Simulation summary

Compound & Space group & Case & Theory & Remark & Result \\
\hline
YSc$_{4}$N$_{5}$ & C2/m & (100) face, t$_{film}$ = 4.7 Å & revPBE & - & calculated band gap 0.0 eV \\
CdSnS2 & R3m & sheet, 3 layers & PBEsol+D3(BJ) & doubtful & E$_{vac}$ − E$_{CBM}$ 5.8 eV \\
C14 HfCr$_{2}$ & - & - & r2SCAN meta-GGA & - & cell volume per atom 15 Å³ per atom \\
dhcp Co & - & (0001) face, t$_{film}$ = 6.0 Å & GGA-PBEsol & - & mean nearest-neighbour (NN) spacing 2.407 Å; z$_{max}$ − z$_{min}$ of the slab's atomic positions 3.895 Å; shortest interatomic distance d$_{min}$ 2.407 Å \\
ordered Si$_{0.5}$Ge$_{0.5}$ & Pm & neutral Ge vacancy (site 1 of 8), Si-rich limit, 32-atom supercell & vdW-DF2 & doubtful: it includes the strain energy of another functional's geometry & E$_{form}$ 1.9 eV \\
Au$_{2}$AgSn & P$\bar{6}$m2 & (11$\bar{2}$0) face, t$_{film}$ = 6.2 Å & PBE+D3(BJ) & - & work function 4.5 eV \\
Cd$_{2}$Zn$_{5}$O$_{7}$ & R3m & neutral Zn vacancy (site 3 of 5), 42-atom simulation cell, with respect to the elemental phases & GGA-PBE & - & E$_{form}$ 5.2 eV \\
fluorite-type SrF$_{2}$ & - & - & DFT-LDA & - & calculated smallest direct gap 6.659 eV \\
In2AlAs3 & I-4m2 & neutral In vacancy, 30-atom cell, from the pure elements & r2SCAN meta-GGA & - & E$_{form}$ 4.0 eV \\
w-AlN & - & (11$\bar{2}$0) face, t$_{film}$ = 4.7 Å & MEAM (force field) & - & specific surface energy 1.8 J/m2 \\
BiNbC$_{2}$ & R3m & - & GGA-PBE & - & calculated smallest direct gap 0.891 eV \\
Ag3In & P-3m1 & (10-10) surface, 5.2 Å film & GGA-PBEsol & - & specific surface energy 0.7 J/m2 \\